crystal & system & method & remark & result \\
\hline
bare RuO2(110) surface & ordered monolayer of C6H6O (R-OH → RO* + H*, R = phenyl, H* on a surface anion), 3.4 × 10¹⁴ molecules/cm², 2 per cell & optB88-vdW on rev-vdW-DF2 geometries & not checked against measurements; r2SCAN+rVV10's magnetism here may be an artefact; without spin, though the layer may be magnetic & grafting energy per molecule from the vapour onto the ungrafted surface (favourable when negative) -2.28 eV \\
bare MgO(100) surface & ordered monolayer of the amine C8H19N (R-NH2 → RNH2*, R = octyl), 3.25 × 10¹⁴ molecules/cm², 2 per cell & rev-vdW-DF2 & not checked against measurements & grafting energy per molecule from the vapour onto the ungrafted surface (favourable when negative) -1.19 eV; area-normalised energy of reaction between the uncoated substrate and the vapour (negative when exothermic) -3.9 eV/nm² \\
bare GaN(10-10) & ordered monolayer of the thiol C11H24OS (R-SH → RS* + H*, R = 11-hydroxyundecyl, H* on a surface anion), 2.43 molecules per nm², 2 per cell & optB88-vdW on rev-vdW-DF2 geometries & not checked against measurements & grafting energy per molecule from the vapour onto the ungrafted surface (favourable when negative) -3.99 eV \\
clean rutile SnO2(110) & ordered monolayer of the carboxylic acid C13H23F3O2 (R-COOH → RCOO* + H*, R = 12,12,12-trifluorododecyl, H* on a surface anion), 3.11 × 10¹⁴ molecules/cm², 2 per cell & BEEF-vdW on rev-vdW-DF2 geometries & not checked against measurements; sensitive to the slab's thickness & grafting energy per molecule from the vapour onto the ungrafted surface (favourable when negative) -2.89 eV \\
bare α-Al2O3(1-102) slab & ordered monolayer of the amine C10H6F17N (R-NH2 → RNH2*, R = 1H,1H,2H,2H-perfluorodecyl), 3.08 × 10¹⁴ molecules/cm², 3 per cell & optB88-vdW on rev-vdW-DF2 geometries & not checked against measurements & grafting energy per molecule from the vapour onto the ungrafted surface (favourable when negative) -2.94 eV \\
clean Ta(110) & ordered monolayer of the amine C10H6F17N (R-NH2 → RNH2*, R = 1H,1H,2H,2H-perfluorodecyl), 2.61 × 10¹⁴ molecules/cm², 1 per cell & BEEF-vdW on rev-vdW-DF2 geometries & not checked against measurements & grafting energy per molecule from the vapour onto the ungrafted surface (favourable when negative) -1.69 eV; surface work function prior to functionalisation 5.01 eV \\
clean Nb(110) & ordered monolayer of the phosphonic acid C6H7O3P (R-PO(OH)2 → RPO3H* + ½ H2, R = phenyl), 4.34 × 10¹⁴ molecules/cm², 2 per cell & rev-vdW-DF2 & not checked against measurements & grafting energy per molecule from the vapour onto the ungrafted surface (favourable when negative) -3.36 eV; area-normalised energy of reaction between the uncoated substrate and the vapour (negative when exothermic) -14.6 eV/nm²; surface work function prior to functionalisation 4.68 eV \\
bare Co(0001) & ordered monolayer of the carboxylic acid C8H8O2 (R-COOH → RCOO* + ½ H2, R = benzyl), 4.76 molecules per nm², 2 per cell & r2SCAN+rVV10 on rev-vdW-DF2 geometries & not checked against measurements & grafting energy per molecule from the vapour onto the ungrafted surface (favourable when negative) -1.51 eV; surface work function prior to functionalisation 5.10 eV \\
bare CoSi2(111), ending in a Si-Co-Si trilayer & ordered monolayer of the amine C10H6F17N (R-NH2 → RNH2*, R = 1H,1H,2H,2H-perfluorodecyl), 2.34 molecules per nm², 2 per cell & rev-vdW-DF2 & not checked against measurements & grafting energy per molecule from the vapour onto the ungrafted surface (favourable when negative) -1.68 eV; area-normalised energy of reaction between the uncoated substrate and the vapour (negative when exothermic) -3.9 eV/nm²; surface work function prior to functionalisation 5.31 eV \\
clean Pt(111) & ordered monolayer of the phosphonic acid C10H6F17O3P (R-PO(OH)2 → RPO3H* + ½ H2, R = 1H,1H,2H,2H-perfluorodecyl), 2.5 × 10¹⁴ molecules/cm², 1 per cell & r2SCAN+rVV10 on rev-vdW-DF2 geometries & not checked against measurements & grafting energy per molecule from the vapour onto the ungrafted surface (favourable when negative) -1.81 eV; surface work function prior to functionalisation 5.83 eV \\
bare β-Mo2N(001) & ordered monolayer of the thiol C12H26S (R-SH → RS* + ½ H2, R = dodecyl), 3.69 molecules per nm², 2 per cell & BEEF-vdW on rev-vdW-DF2 geometries & not checked against measurements; r2SCAN+rVV10's magnetism here may be an artefact; the uncoated surface has a lower, rebuilt form & grafting energy per molecule from the vapour onto the ungrafted surface (favourable when negative) -2.53 eV \\
H–Si(110) (one H on each surface Si) & ordered monolayer of the alkyne C10H18 (Si-H* + R-C≡CH → Si-CH=CHR*, R = octyl), 4.79 × 10¹⁴ molecules/cm², 2 per cell & r2SCAN+rVV10 on rev-vdW-DF2 geometries & not checked against measurements & grafting energy per molecule from the vapour onto the ungrafted surface (favourable when negative) -2.65 eV \\